Computed values

compound; symmetry; case; method; remark; result
corundum (Al₂O₃); -; copper interstitial defect paired with nitrogen at the oxygen position (Cuᵢ–N_O), charge +3, spin 3/2, about C1 symmetry, nucleus: O with 4 Al at 1.90 to 2.12 Å and 1 Cu at 1.91 Å, 2.73 Å from the atom with the most spin; r2SCAN on HSE06 geometries; -; "¹⁷O CQ -3.51 MHz; atomic spin population (Voronoi partitioning) 0.175 electrons"
ordered Hf₀.₅Zr₀.₅O₂; Pc, No. 7; tungsten at the hafnium position paired with aluminum at the zirconium position (W_Hf–Al_Zr), polar orthorhombic phase, Hf and Zr in alternate (001) planes, charge +2, spin 1/2, about C1 symmetry, nucleus: O with 1 Al at 1.99 Å, 1 Zr at 2.06 Å and 1 Hf at 2.16 Å, 2.35 Å from the atom with the most spin; r2SCAN on HSE06 geometries; -; "¹⁷O CQ -2.69 MHz; atomic spin population (Voronoi partitioning) 0.216 electrons"
beta-Ga2O3; C2/m; Ta on Ga's site, charge +1, spin 1/2, on the Ga site with 6 O at a mean 2.00 Å, about Cs symmetry, nucleus: O with 4 Ga at 1.87 to 2.09 Å, 3.66 Å from the atom with the most spin, mean of 2 alike; r2SCAN on HSE06 geometries; sensitive to the k-mesh; "¹⁷O CQ -2.31 MHz; atomic spin population (Voronoi partitioning) 0.005 electrons"
ZrSiO4; I41/amd; P on Si's site next to P on Si's site, charge +1, spin 1/2, about Cs symmetry, nucleus: O with 1 Si at 1.61 Å and 2 Zr at 2.19 to 2.21 Å, 2.21 Å from the atom with the most spin, mean of 2 alike; PBEsol on HSE06 geometries; "this charge is never the stable one; the sign means little, as η is near 1"; ¹⁷O CQ 2.58 MHz
monoclinic ZrO₂; P2₁/c, No. 14; gallium at the zirconium position paired with fluorine at the oxygen position (Ga_Zr–F_O), charge +1, spin 1/2, on the O site with 3 Zr at a mean 2.09 Å, about C1 symmetry, nucleus: O with 3 Zr at 2.04 to 2.19 Å, 2.8 Å from the atom with the most spin; DFT-HSE06; "a lower, rearranged state exists; the sign means little, as η is near 1"; "¹⁷O CQ 1.02 MHz; ηQ 0.94"
HfO2; Pca21; Mg on Hf's site next to Mg on Hf's site, charge -1, spin 1/2, about C1 symmetry, nucleus: O with 1 O at 1.33 Å, 2 Mg at 2.25 to 2.30 Å and 1 Hf at 2.50 Å, 1.33 Å from the atom with the most spin; PBEsol on HSE06 geometries; "this charge is never the stable one; the electron may be partly the host's own; the sign means little, as η is near 1"; ¹⁷O CQ 14.2 MHz
bixbyite In₂O₃; -; vacant indium site paired with nitrogen at the oxygen position (Va_In–N_O), charge 0, spin 1, on the In site with 6 O at a mean 2.19 Å, about C1 symmetry, nucleus: O with 4 In at 2.17 to 2.22 Å, 2.91 Å from the atom with the most spin; DFT-HSE06; the sign means little, as η is near 1; "¹⁷O CQ -0.95 MHz; ηQ 0.91"
zircon-type HfSiO₄; -; titanium at the hafnium position paired with a silicon-on-hafnium antisite defect (Ti_Hf–Si_Hf), charge -1, spin 1/2, about Cs symmetry, nucleus: O with 2 Si at 1.64 to 1.69 Å, 2.84 Å from the atom with the most spin; r2SCAN on HSE06 geometries; -; "¹⁷O CQ -7.34 MHz; atomic spin population (Voronoi partitioning) 0.022 electrons"
α-quartz GeO₂; P3₁21, No. 152; vacant oxygen site paired with yttrium at the germanium position (Va_O–Y_Ge), charge 0, spin 1/2, about C1 symmetry, nucleus: O with 2 Ge at 1.72 to 1.76 Å, 5.28 Å from the atom with the most spin; r2SCAN on HSE06 geometries; this charge is never the stable one; "¹⁷O CQ -7.56 MHz; atomic spin population (Voronoi partitioning) 0.006 electrons"
InGaZnO₄; P2/m, No. 10; nitrogen at the oxygen position paired with nitrogen at the oxygen position (N_O–N_O), Ga and Zn ordered in rows, charge +2, spin 1, on the O site with 2 Ga and 2 Zn at a mean 1.99 Å and the O site with 3 In and 1 Zn at a mean 2.12 Å, about C1 symmetry, nucleus: O with 2 Ga at 1.90 to 1.96 Å and 2 Zn at 2.02 to 2.10 Å, 3.64 Å from the atom with the most spin; r2SCAN on HSE06 geometries; the ground state is unsure; "¹⁷O CQ 3.40 MHz; atomic spin population (Voronoi partitioning) 0.017 electrons"
hexagonal La2O3; P-3m1; Ge on La's site next to Si on La's site, charge -1, spin 1/2, about C1 symmetry, nucleus: O with 1 Ge at 1.91 Å and 3 La at 2.42 to 2.50 Å, 1.91 Å from the atom with the most spin; r2SCAN on HSE06 geometries; this charge is never the stable one; "¹⁷O CQ -3.05 MHz; atomic spin population (Voronoi partitioning) 0.059 electrons"
anatase TiO₂; -; hydrogen interstitial defect paired with aluminum at the titanium position (Hᵢ–Al_Ti), charge +1, spin 1/2, about Cs symmetry, nucleus: O with 1 Al at 1.92 Å and 2 Ti at 1.92 to 1.97 Å, 2.63 Å from the atom with the most spin, mean of 2 alike; r2SCAN on HSE06 geometries; a lower, rearranged state exists; "¹⁷O CQ -1.42 MHz; atomic spin population (Voronoi partitioning) 0.050 electrons"
rock-salt MgO; -; manganese at the magnesium position (Mn_Mg), charge 0, spin 5/2, about Oh symmetry, nucleus: O with 5 Mg at 2.06 to 2.11 Å and 1 Mn at 2.16 Å, 2.16 Å from the atom with the most spin, mean of 6 alike; r2SCAN on HSE06 geometries; -; "¹⁷O CQ -0.33 MHz; atomic spin population (Voronoi partitioning) 0.069 electrons"
wurtzite ZnO; P63mc; Ir on Zn's site, charge 0, spin 3/2, about C3v symmetry, nucleus: O with 3 Zn at 1.96 to 1.97 Å and 1 Ir at 2.13 Å, 2.13 Å from the atom with the most spin; r2SCAN on HSE06 geometries; -; "¹⁷O CQ -1.64 MHz; atomic spin population (Voronoi partitioning) 0.144 electrons"
α-quartz SiO₂; -; copper interstitial defect paired with magnesium at the silicon position (Cuᵢ–Mg_Si), charge +2, spin 3/2, about C1 symmetry, nucleus: O with 1 Si at 1.68 Å and 1 Mg at 1.95 Å, with the most spin; r2SCAN on HSE06 geometries; -; "¹⁷O CQ -13.1 MHz; atomic spin population (Voronoi partitioning) 0.778 electrons"